Calculated properties

Crystal & Space group & Case & Functional & Remark & Result \\
\hline
Ta$_2$AlC & P6$_3$/mmc & vacancy-mediated migration of Ge, substitutional on the Al site, paired with V_Al & PBEsol on r²SCAN geometries & the same calculation in r2SCAN missed its lab check; diffusion in real samples may be far faster & activation energy of diffusion with equilibrium vacancies (against bulk Al) 3.53 eV \\
zinc-blende GaAs & F-43m & O on As's site next to Si on Ga's site, charge -1, spin 1/2, about Cs symmetry, nucleus: As with 4 Ga at 2.43 to 2.55 Å, 2.55 Å from the atom with the most spin, mean of 2 alike & HSE & this charge is never the stable one; the isotropic part lacks core polarization; in a test radical the isotropic part was over 25% off the all-electron value & isotropic ⁷⁵As hyperfine coupling a 79.1 MHz; axial ⁷⁵As hyperfine coupling b (A∥ = a + 2b) 7.43 MHz \\
short-circuited Ru(0001)/HfO$_2$(111)/Ru(0001) capacitor with a polar Pca2_1 film & - & 6 cation planes thick, hcp Ru strained to fit the film, abrupt single-domain model, polarization counted from cubic fluorite, with 1/2 O removed and 1/2 F added for each outermost cation at its top interface, polarized away from the top interface & PBEsol with a finer k-mesh on r²SCAN+rVV10 geometries & not checked against measurements; includes any change in the interface's reconstruction & energy change from the stoichiometric interface (relative to O2 and F2 at 0 K, uncorrected) 0.07 eV per O replaced \\
polar o-phase (Pca21) Hf$_{0.5}$Zr$_{0.5}$O$_2$ (001) layer between two grounded Ir (001) contacts & - & 8 cation layers thick, ordered alloy, fcc Ir strained to match the film, abrupt interfaces, single domain, polarization relative to cubic fluorite & PBEsol with a finer k-mesh on r²SCAN+rVV10 geometries & the same calculation in r2SCAN+rVV10 missed its lab check; the electrode is strained by up to 7.4%; an electrode reconstructed; includes any change in the interface's bonding & change in the electron barrier on polarization switching (pointing away from the electrode minus toward it) -0.79 eV \\
AlAs & - & C replacing As adjacent to a H interstitial defect, charge -2, C2v symmetry, local vibrational mode: the 2nd highest of 14 & HSE06 at r²SCAN's lattice & - & harmonic wavenumber (64-site cell, one k-point) 1200 cm-1 \\
RuCp2 adsorbed on bare 4H-SiC(11-20) & - & 0.93 intact molecules per nm² & ωB97M-V//r²SCAN+rVV10 & the same calculation in r2SCAN+rVV10 missed its lab check; partly dissociated, with a bond stretched by over 18% & adsorption energy (negative if bound) -3.13 eV \\
perovskite SrZrO3 with 1 Mg for Sr in 8 formula units & - & stress-free, space group Pm & r²SCAN+rVV10 & not checked against measurements & effective coordination number of Mg 4; largest displacement of Mg from its ideal site 0.85 Å; mean bond length of Zr 2.098 Å; shortest bond of Zr 2.036 Å; effective coordination number of Zr 5.9; largest displacement of Zr from its ideal site 0.12 Å \\
clean β-Si$_3$N$_4$(0001) surface & - & surface Si atom (bonded to 4 N; 0.3 Å below the adsorbate-free surface's top heavy atom) beside reacted MoF6 (split into F3Mo (on N) and 3 × F (on Si)), adsorbate coverage of 0.67 per nm² & r²SCAN+rVV10 & the surface is metastable, as it has a lower form; other products may be lower & shortest bond length Si-N 1.68 Å; longest bond length Si-N 1.81 Å \\
a-InGaZnO$_4$ surface at a coverage of 6.9 OH/nm² & - & band of the rock of CH3 bonded to Si (mixed with the antisymmetric Si-C stretch of CH3 bonded to Si; the 2nd highest in wavenumber of 3 such; 2 modes per cell) at the reacting site after the step O-H* + SiMe3(NMe2) → O-SiMe3* + HNMe2, cell area 1.2 nm² & r²SCAN+rVV10 & one small patch, and a learned potential made the glass; the product may have lower forms & share of the named motion in the band 63 % \\
a-Si:H supercell of composition H$_{12}$Si$_{108}$ (hydrogen atomic fraction 10%) & - & reaction Si-H + CH3OH → Si-OCH3 + H2 of one molecule with one Si-H bond, cleaving one typical 1.5 Å bond, attacked Si center with r_Si–H = 1.50 Å and r_Si–Si = 2.38/2.39/2.41 Å, leaving H coordinated by 1 Si & PBE0-D3(BJ) on r²SCAN+rVV10 geometries & the same calculation in r2SCAN+rVV10 missed its lab check on reaction energies; a learned potential made the glass; some cells of the glass have a lower form & reaction energy (from the free gas and the empty glass, with the by-product removed to the gas, negative if favourable) 0.07 eV \\
ZrN & Fm$\bar{3}$m & vacancy-mediated migration of Fe, substitutional on the N site, paired with V_N & RPBE on r²SCAN geometries & not checked against measurements & solute-vacancy binding energy (positive if they attract) 0.02 eV \\
SiFN(CH$_3$)$_2$* → SiN(CH$_3$)$_2$* + F* on Co/Si-terminated CoSi$_2$(110) & - & - & harmonic transition-state theory on r²SCAN+rVV10//rev-vdW-DF2 & the same calculation in rev-vdW-DF2 missed its lab check on barriers & log10 of the backward rate constant in s⁻¹ (300 °C, per site at unit coverages) 3.5 \\
palladium (111) surface, bare before adsorption, with 11.4 × 10¹⁴ Br atoms/cm² adsorbed & - & 0.79 nm² surface cell & r²SCAN+rVV10 & a rebuilt layer, which a real surface needn't reach; from a provisional projection; its electronic state is in doubt; r2SCAN+rVV10's magnetism here may be an artefact & mean Br-Pd ICOHP (added Br bonded to 2 Pd, with at least one of those over 0.6 Å above it) -1.99 eV; mean Br-Pd bond order ICOBI (added Br bonded to 2 Pd, with at least one of those over 0.6 Å above it) 0.34 \\
sinoite (Si$_2$N$_2$O) & - & Mn replacing Si, total spin moment of 4 μB in the -1 charge state and 5 μB in the -2 charge state & DD-r²SCAN & such values missed their lab check & relaxation energy (charge -1, from the geometry of charge -2) 1.12 eV; Huang Rhys factor (charge -1, from the geometry of charge -2) 23; effective phonon energy (charge -1, along the -1/-2 configuration coordinate) 42 meV; relaxation energy (charge -2, from the geometry of charge -1) 1.13 eV; Huang Rhys factor (charge -2, from the geometry of charge -1) 24; effective phonon energy (charge -2, along the -1/-2 configuration coordinate) 40 meV \\
gas-phase dissociative ionization e⁻ + Co(CO)(NO)(PMe3) → Co(NO)(PMe3) + CO⁺ + 2 e⁻ & - & - & PBE0-D3(BJ)//ωB97X-D3(BJ) & not checked against measurements & thermochemical threshold energy at 0 K 15.64 eV \\
BN & F$\bar{4}$3m & Cr replacing B, charge -1, spin 2, about Cs symmetry, nucleus: B with 4 N at 1.51 to 1.58 Å, 2.61 Å from the atom with the most spin, mean of 2 alike & r²SCAN on HSE06 geometries & - & quadrupole coupling eQVzz/h of ¹¹B -0.45 MHz; net spin on the atom (in its Voronoi cell) 0.025 electrons \\
bare Ta(110) & - & ordered monolayer of the phosphonic acid C12H24F3O3P (R-PO(OH)2 → RPO3H* + ½ H2, R = 12,12,12-trifluorododecyl) & rev-vdW-DF2 & not checked against measurements; a small difference, which magnifies errors & reaction energy per added molecule (on going from 3.26 to 3.72 per nm², negative if favourable) -2.1 eV; reaction energy per added molecule (on going from 3.72 to 4.35 per nm², negative if favourable) -3.8 eV \\
HfB2 & P6/mmm & AlB2-type structure, in shear on (0001) along [1-100], other stresses relaxed & r²SCAN & - & distance between the Hf-B neighbours that the load stretches most (at 0% shear strain) 2.512 Å; distance between the Hf-B neighbours that the load stretches most (at 1.4% shear strain) 2.530 Å; distance between the Hf-B neighbours that the load stretches most (at 3.5% shear strain) 2.559 Å; distance between the Hf-B neighbours that the load stretches most (at 7% shear strain) 2.610 Å; distance between the Hf-B neighbours that the load stretches most (at 10.5% shear strain) 2.665 Å; distance between the Hf-B neighbours that the load stretches most (at 14% shear strain) 2.724 Å \\
Al$_2$O$_3$/Al$_{0.25}$Ga$_{0.75}$N(0001) interface with a nearby nitrogen vacancy & - & 4.0 Å deep in Al$_{0.25}$Ga$_{0.75}$N, interface 1, Ga-face (0001) Al$_{0.25}$Ga$_{0.75}$N/Al$_2$O$_3$ & HSE & one site in one model; a metastable level; this method missed its lab check & transition level above valence band of Al0.25Ga0.75N (+3/+2) 0.62 eV; transition level above valence band of Al0.25Ga0.75N (+2/+1) 0.60 eV \\
gaseous Zr(NMe2)3(SMe) & - & name: tris(dimethylamido)(methanethiolato)zirconium & binary-encounter-Bethe (BEB) theory on G0W0 levels//ωB97X-D3(BJ) & not checked against measurements & total electron-impact ionization cross section at 8 eV 0.00894 Å²; total electron-impact ionization cross section at 10 eV 1.53 Å²; total electron-impact ionization cross section at 12 eV 3.72 Å²; total electron-impact ionization cross section at 15 eV 7.88 Å²; total electron-impact ionization cross section at 20 eV 16.6 Å²; total electron-impact ionization cross section at 30 eV 28.6 Å² \\
dissociation of adsorbed AlH$_3$Cl into adsorbed AlH$_2$Cl and H on Mo(110) & - & - & harmonic transition-state theory on RPBE//rev-vdW-DF2 & the path may not begin at the reactant's pose; no saddle was found on the path & log10 of the backward rate constant in s⁻¹ (300 °C, per site at unit coverages) 5.1 \\
InN (P63mc) with O on 6.25% of the N sites (2.0×10²¹ cm⁻³) & - & periodic array of neutral dopants, at the undoped r2SCAN lattice, no spin-orbit coupling & TASK on r²SCAN geometries & not checked against measurements & Fermi level above the conduction band edge (undoped host with as many electrons in rigid bands) 2.061 eV; density of states at the Fermi level (undoped host with as many electrons in rigid bands) 2.7e+21 per eV per cm³ \\
an O vacancy with added NH near the interface of amorphous La2O3 on amorphous SiO2 & - & 1.8 Å into the amorphous La2O3 from interface 1 & HSE & one site in one model; not checked against measurements & binding energy (positive if bound) relative to a free NH radical (charge 0 before and after) 6.48 eV \\
NbAl$_3$ & I4/mmm & N interstitial defect, N$_2$ partial pressure of 1 bar, provided no compound precipitates & r²SCAN & not checked against measurements & log10 of the solubility in N atoms per host atom (100 °C) -14.2; log10 of the solubility in N atoms per host atom (400 °C) -10.0; log10 of the solubility in N atoms per host atom (800 °C) -7.9 \\